DFT results

Mn1 Se2 Zn1 [P-6m2] was studied in MACE-MPA-0 (machine-learned potential), where its C44 equals 20.46 GPa, its Poisson's ratio from the Hill-averaged bulk and shear moduli equals 0.385, its vL (polycrystal) equals 3.735 km s⁻¹, its transverse acoustic velocity vT in polycrystalline form equals 1.616 km s⁻¹ and its Debye temperature from elastic constants equals 189.2 K.

Cu2 In1 O4 Sc1 [P-3m1] was studied in SevenNet-0 (machine-learned potential), where its C44 equals 14.16 GPa, its Poisson's ratio from the Hill-averaged bulk and shear moduli equals 0.382, its vL (polycrystal) equals 5.687 km s⁻¹, its transverse acoustic velocity vT in polycrystalline form equals 2.483 km s⁻¹ and its Debye temperature from elastic constants equals 349.5 K.